Simulation summary

According to HSE06 on r²SCAN geometries, the recoil ejection of SiF from the surface of SiO2 α-cristobalite (101) with 4.9 Q3 silanols per nm², subsequently modified by adding 0.6 HF per nm² (SiF recoiling as a unit along the outward normal, bound to the surface by 3 Si–O bonds, its Si initially 3.13 Å below the uppermost atom, 1.63 nm² supercell at 0 K) (remark: not checked against measurements) has a frozen-atom removal energy (to take neutral SiF far away with every atom frozen) of 16.07 eV.
According to r2SCAN meta-GGA, the recoil ejection of MoF from the surface of one-layer MoS2 with 1.4 S atoms per nm² replaced by F (collective kick of the MoF unit (shared ligands in) along the surface normal, outward, 5 Mo–S and 2 F–Mo bonds to the surface, Mo at −1.58 Å relative to the highest atom, 1.40 nm² cell, 0 K) (remark: not checked against measurements) has a frozen-atom removal energy (to take neutral MoF far away with every atom frozen) of 11.63 eV.
According to PBEsol on r²SCAN geometries, the recoil ejection of Cl from the surface of pristine Ge(100) in the p(2×2) buckled-dimer reconstruction after an uptake of 1.6 Cl atoms nm⁻² (primary knock-on atom Cl in the topmost position, 1 Cl–Ge bond to the slab, directed along the normal toward vacuum, 1.28 nm² cell, 0 K) (remark: the same calculation in r2SCAN missed its lab check on differences between elements' cohesive energies) has a frozen-atom removal energy (to take neutral Cl far away with every atom frozen) of 3.86 eV.
According to r²SCAN+rVV10 on r²SCAN geometries, the recoil ejection of SiI from the surface of H-passivated Si(100)-2×1 (one H on every dimer atom) after H-to-I exchange at an areal density of 3.4 nm⁻² (center-of-mass impulse on SiI along the outward normal, with its Si atom 2.27 Å below the highest atom and 3 Si-Si bonds to the substrate, cell area 1.18 nm², T = 0 K) (remark: the same calculation in r2SCAN missed its lab check on differences between elements' cohesive energies) has a frozen-atom removal energy (to take neutral SiI far away with every atom frozen) of 6.73 eV.
At the r2SCAN meta-GGA level, the recoil ejection of Cl from the surface of Si0.5Ge0.5 (100) (2×1) dimer-reconstructed surface, one H per dimer atom, partly Cl-substituted (1.6 Cl/nm² in place of H) (primary knock-on atom Cl in the topmost position, 1 Cl–Si bond to the slab, directed along the normal toward vacuum, 1.22 nm² cell, 0 K) (remark: not checked against measurements) shows a frozen-atom removal energy (to take neutral Cl far away with every atom frozen) of 4.16 eV.
According to PBEsol on r²SCAN geometries, the recoil ejection of Cl from the surface of (-111) surface of monoclinic ZrO2, originally clean, then Cl-substituted (O replaced by 2 Cl, 0.8 per nm²) (Cl atom 0.16 Å below the topmost atom, with 2 Cl-Zr bonds to the surface, recoil along the outward surface normal, 1.33 nm² cell, 0 K) (remark: not checked against measurements) has a frozen-atom removal energy (to take neutral Cl far away with every atom frozen) of 5.61 eV.
According to PBEsol on r²SCAN geometries, the recoil ejection of Hf from the surface of reconstructed bare monoclinic HfO2(001) with O then replaced by 2 F at 2.8 per nm² (Hf launched straight out along the surface normal, 4×Hf-O + 2×Hf-F bonds, 1.21 Å under the highest atom, A = 1.06 nm², T = 0 K) (remark: not checked against measurements) has a frozen-atom removal energy (to take neutral Hf far away with every atom frozen) of 25.52 eV.
According to HSE06 on r²SCAN geometries, the recoil ejection of Ga from the surface of GaN (0001) bearing three F atoms for each four Ga atoms of the top layer (Ga launched straight out along the surface normal, 3×Ga-N + 2×Ga-F bonds, 1.78 Å under the highest atom, A = 1.05 nm², T = 0 K) (remark: not checked against measurements) has a frozen-atom removal energy (to take neutral Ga far away with every atom frozen) of 10.69 eV.